| Formula | Space group | System | Functional | Remark | Result |
|---|---|---|---|---|---|
| NaLiV4O10 | Pm | - | PBE+U | - | lattice constant a 5.030 Å; lattice constant b 3.606 Å; lattice constant c 11.54 Å; β of the conventional cell 92.30 ° |
| NiZnSn8 | C222 | +0.75% (100) biaxial strain | DFT-PBE | - | volume 25 Å³/atom |
| HfTi3O8 | C222 | +2.4% uniaxial strain along [010] | GFN1-xTB (tight binding) | doubtful | mean electron mass 1.22 m_e |
| Zr2CSi | Pmmn | at 1.5 GPa | DFT-PBE | - | density of states within about 0.2 eV of the Fermi level 0.274 states/eV per atom |
| tantalum monoxide (TaO) | Pm-3m | - | DFT-r2SCAN | - | density 13.16 g/cm³; mean distance to the nearest neighbour 2.104 Å; lattice constant a 4.208 Å; mean distance from the Ta site to its 4 nearest neighbours 2.104 Å |
| TiTaRu2 | Fm-3m | - | DFT (LDA) | - | mean Fermi velocity 3.603 10⁵ m/s |
| BaAl4 | I4/mmm | - | PET-OMat-S (machine-learned potential) | - | lowest optical phonon at the zone centre (negative if imaginary) 78.97 cm⁻¹ |
| Fe3Co2Ni | P-3m1 | - | rSCAN | - | net moment 2.2 μB/atom |
| SrZnSi2O6 | C2/c | - | SevenNet-0 (machine-learned potential) | - | lowest optical phonon at the zone centre (negative if imaginary) 65.60 cm⁻¹ |
| In2GaAlSe6 | Cm | - | DFT-PBE | - | volume 32 Å³/atom |
| BaCd2P2 | P-3m1 | - | DFT-PBE | doubtful | mean electronic relative permittivity 12.78; long-wavelength refractive index (mean over directions) 3.575 |
| Nb2AsP | Imm2 | -1% (100) biaxial strain | PBE+SOC | doubtful | density of states within about 0.2 eV of the Fermi level 0.164 states/eV per atom |
| gallium selenide (GaSe) | - | freestanding sheet, uniaxial ΔL/L_0 = -3% along the in-plane direction orthogonal to a shortest lattice vector | DFT-PBE | - | energy relative to the unstrained cell 6.073 meV/atom; uniaxial stress, positive in tension -2.081 N/m |
| MnC2O6 | P2_1/c | ferromagnetically ordered | r2SCAN+D3(BJ) | - | largest spin moment on one atom 2.999 μB |
| Ta3W3N4 | P4mm | - | MACE-MPA-0 (machine-learned potential) | - | volume 12 Å³/atom |
| B2NP | R3m | - | DFT-PBE | - | calculated smallest direct gap 1.350 eV |
| Ba2LaCu2VO8 | P4/mmm | - | DFT-PBEsol | doubtful | density of states within about 0.4 eV of the Fermi level 0.189 states/eV per atom |
| Cd3Al2Ge3C2 | P-6m2 | at 3 GPa | PET-OMat-S (machine-learned potential) | - | volume 19 Å³/atom |
| GeSnO2 | P4mm | - | HSE06@PBE | - | calculated smallest direct gap 2.466 eV |
| TiCoAgAl | P4mm | - | EAM (force field) | doubtful: it relaxed to a cell whose proportions differ from the given one's by over 8% | shear modulus (Hill average) 37.21 GPa; Young's modulus (Hill average) 100.1 GPa; elastic constant C11 181.7 GPa; elastic constant C12 62.17 GPa; elastic constant C13 92.23 GPa; elastic constant C33 122.6 GPa |
| CaSnO2 | - | freestanding sheet, biaxial strain ε_∥ = +0.8% | PET-OMat-S+D3(BJ) (machine-learned potential) | - | energy relative to the unstrained cell 0.798 meV/atom; mean in-plane stress, positive in tension 0.399 N/m |
| KAl2TaO6 | P4mm | - | DFT-PBE | - | volume 12 Å³/atom |
| Co3Cu3Sn2 | R-3m | - | MACE-MPA-0 (machine-learned potential) | - | bulk modulus 149 GPa |
| Ba4Hf3ZrO10S2 | P4mm | +2% biaxial strain in the (001) plane | DFT-PBE | - | lattice constant a 6.078 Å; lattice constant c 9.243 Å; density 6.808 g/cm³; mean distance to the nearest neighbour 2.339 Å; shortest distance from Ba to its first shell of neighbours 2.979 Å; longest distance from Ba to its first shell of neighbours 3.047 Å |